Calculated properties

| crystal | space group | case | functional | remark | result | observed |
|---|---|---|---|---|---|---|
| bcc iron | - | - | r²SCAN | - | crystallographic density D$_x$ 7.88 g cm⁻³; decomposition energy (negative if stable) 0 meV/atom; crystal binding energy relative to isolated atoms 4.66 eV/atom; DOS(E$_F$) 0.73 per eV per atom | density = 7870 kg/m³ (at STP), cohesive energy = 4.29 eV per atom (α) |
| ScHf$_3$ | Cmcm, #63 | (201) slab | r²SCAN | - | work function Φ 3.52 eV | - |
| Ag₂MgSiTe₄ | No. 82 | - | r²SCANh | without LO-TO splitting | highest-frequency Γ mode without LO–TO splitting 346 1/cm | - |
| Sn$_2$Te$_3$ | Pnma, #62 | - | HSE06 | without spin-orbit coupling | calculated E$_{gap}$ 0.09 eV | - |
| Sr4GaON3 | Pbca | - | r²SCAN | - | ε$_∞$ 5.21; lowest Γ-point optical vibrational wavenumber 24 1/cm; highest zone-centre vibrational frequency including the LO shift 707 1/cm; average polar-mode frequency ⟨ω⟩ 103 1/cm | - |
| ScZr$_2$Ni | Cmcm, #63 | - | r²SCAN | - | degree of current spin polarization (negative when minority-spin dominated) 0.00 %; lowest intraband plasma frequency over all polarization directions 2.52 eV; intraband plasma frequency maximised over crystal directions 3.15 eV; resistivity–MFP product 16.5 10⁻¹⁶ Ω m²; ρλ along the best axis 13.1 10⁻¹⁶ Ω m²; ρλ figure of merit along the least favorable axis 20.7 10⁻¹⁶ Ω m² | - |
| SrSmCoO₄ | No. 107 | - | r²SCAN+U | - | total (electronic + ionic) dielectric constant 17.5 | - |
| Sn2P2Se6 | P21/c | - | r²SCAN+rVV10 | - | E$_{form}$ -0.29 eV/atom | - |
| MgHg$_2$ZnSe$_4$ | I$\bar{4}$, #82 | temperature: 300, mass of: Hg, mass: 112.4 | Boltzmann equation in r²SCAN+rVV10, with Hg's mass set to 112.4 | - | wave-like tunneling fraction of the lattice thermal conductivity at 300 K from the Boltzmann transport equation in r2SCAN with the mass of one element altered 15.00 %; four-phonon contribution to the total scattering rate of heat-carrying phonons at 300 K with one element's mass modified (BTE, r2SCAN) 35.0 %; Λ$_{50}$ at 300 K (phonon BTE, r2SCAN, mass of one element changed) 12.4 nm; r2SCAN phonon thermal conductivity in the a direction at 300 K from Boltzmann transport theory with one element's mass artificially altered 0.86 W m-1 K-1; b-direction κ$_{ph}$ at 300 K from the Peierls–Boltzmann equation at the r²SCAN level, with one element assigned a different atomic mass 0.86 W m-1 K-1; c-axis lattice thermal conductivity at 300 K from the Boltzmann transport equation in r2SCAN with the atomic mass of one element altered 1.01 W m-1 K-1 | - |
| Mg$_3$Si$_9$B$_{36}$C | R3m, #160 | - | r²SCAN | - | maximum thickness-extensional electromechanical coupling k_t² 1.5 %; maximum longitudinal piezoelectric strain coefficient 3.1 pC/N; largest e$_{33}$ over all crystal orientations 1.05 C m⁻²; largest transverse piezoelectric stress coefficient e$_{31}$,f of a film clamped in plane 0.12 C m⁻²; highest longitudinal piezoelectric g constant 14.2 mV m/N; highest thin-film figure of merit for energy harvesting (e31,f²/ε) 0.1 GPa | - |
| alpha-aluminium fluoride | R$\bar{3}$c, #167 | - | r²SCAN | - | κ$_L$ along the highest-κ direction at 300 K (r2SCAN, BTE) 25.60 W m-1 K-1 | - |
| Ti$_6$CSe$_2$ | C2/m, #12 | (310) slab | r²SCAN | - | work function Φ 3.82 eV | - |
| Ca$_5$Al$_2$Bi$_6$ | Pbam, #55 | - | r²SCAN+rVV10 | - | crystallographic density D$_x$ 6.32 g cm⁻³; decomposition energy (negative if stable) -6 meV/atom; crystal binding energy relative to isolated atoms 3.36 eV/atom; DOS(E$_F$) 0.18 per eV per atom | - |
| NaSn$_3$Se$_4$ | Cmmm, #65 | (130) slab | r²SCAN+rVV10 | - | work function Φ 4.51 eV | - |
| MnFe4 | Fmmm | - | r²SCAN+DMFT at 600 K with a fixed double counting, paramagnetic, from the conductivity under 0.5 eV | - | DMFT plasma energy from the partial conductivity sum rule with a cutoff of 0.5 eV 5.24 eV | - |
| Ta$_8$Mn | I4/mmm, #139 | - | r²SCAN | - | magnetic moment 0.00 μ_B/atom | - |
| Sc5Tc | C2/m | (001) surface | r²SCAN | - | work function Φ 3.09 eV | - |
| RbDyO$_2$ | R$\bar{3}$m, #166 | - | r²SCAN | 4f levels left out | calculated E$_{gap}$ 4.08 eV | - |
| MgZr$_3$Zn$_4$ | I4/mmm, #139 | - | linear response in r²SCAN | - | total EPC strength 0.23 | - |
| Sc3IrZn2 | Cmmm | - | r²SCAN | - | rigidity modulus 51 GPa; Young's modulus E 131 GPa | - |
| NiRhSn$_4$ | P4/mmm, #123 | - | r²SCAN | - | magnetic moment 0.00 μ_B/atom | - |
| Nd$_3$AlGe$_3$ | Imm2, #44 | - | r²SCAN | - | r2SCAN resistivity of a square wire of width 8 nm at 300 K, including any spin-orbit correction 46.2 μΩ cm; r2SCAN Drude scattering time τ of electrons at 300 K, including any SOC correction 10.8 fs; ρ$_{ph}$(77 K) from Ziman's resistivity formula 10.46 μΩ cm; r²SCAN intraband plasma frequency with spin-orbit coupling correction, if any 2.79 eV; temperature coefficient of the phonon-limited resistivity at 300 K (r2SCAN, with any spin-orbit correction) 0.354 % per K; ratio of worst-direction to best-direction resistivity in r2SCAN, after any SOC correction 2.66 | - |
| Ca3MoO6 | P21/c | - | HSE06 | - | magnetic moment 0.00 μ_B/atom | - |
| Ca$_2$TeCl$_2$ | R$\bar{3}$m, #166 | - | HSE06 with spin-orbit coupling | - | signed inversion gap at the HSE06 level (positive if normal, negative if inverted) 3.62 eV; HSE06+SOC band gap 2.98 eV; HSE06 topological band gap 0.00 eV | - |